Computed values

With r2SCAN, we obtain for an orthorhombic TaW2CoB3(130) slab [No. 63] a surface energy per unit area of 3.29 J/m^2. With r2SCAN, we obtain for the (102) surface of AgCuSe [Cmcm] a surface energy per unit area of 0.26 J/m^2. Calculations on a rhombohedral InSnO2(10-11) slab [No. 166] with RPBE yield a surface energy per unit area of 0.34 J/m^2. Calculations on the (201) surface of NaNi2CoO6 [Cm] (no spin) with r2SCAN+U+rVV10 (remark: may be polar) yield a surface energy per unit area of 1.42 J/m^2. Calculations on the (10-11) surface of Ta3C2 [P-3m1] with r2SCAN yield a surface energy per unit area of 2.13 J/m^2. Calculations on a hexagonal Pt6AlSi2(11-21) slab [No. 189] with r2SCAN (remark: perhaps lowered by a distortion) yield a surface energy per unit area of 1.43 J/m^2. Calculations on a rhombohedral LiScRh4Ga2(11-23) slab [No. 166] with r2SCAN yield a surface energy per unit area of 1.94 J/m^2. Calculations on an orthorhombic V2TeO7(001) slab [No. 19] with r2SCAN yield a surface energy per unit area of 0.28 J/m^2. With r2SCAN, we obtain for an orthorhombic HoPd2Ge(110) slab [No. 62] a surface energy per unit area of 1.30 J/m^2. With r2SCAN, we obtain for the (30-32) surface of MgPtGe [P-62m] a surface energy per unit area of 1.04 J/m^2. With r2SCAN, we obtain for the (111) surface of NiGe2 [Cmce] (another cut, no spin) a surface energy per unit area of 0.84 J/m^2. With r2SCAN, we obtain for the (001) surface of CaAlCrO4 [P-1] a surface energy per unit area of 1.27 J/m^2. With r2SCAN, we obtain for a rhombohedral SrPd7ClF15(10-11) slab [No. 146] a surface energy per unit area of 0.58 J/m^2. With r2SCAN+rVV10, we obtain for a tetragonal AgInAl2As2S2(001) slab [No. 115] a surface energy per unit area of 0.49 J/m^2. Calculations on a rhombohedral Sr3Cd2As2Se2(0001) slab [No. 166] with r2SCAN yield a surface energy per unit area of 0.51 J/m^2. With r2SCAN, we obtain for the (011) surface of Y11AgNb3ReO28 [P1] a surface energy per unit area of 0.85 J/m^2.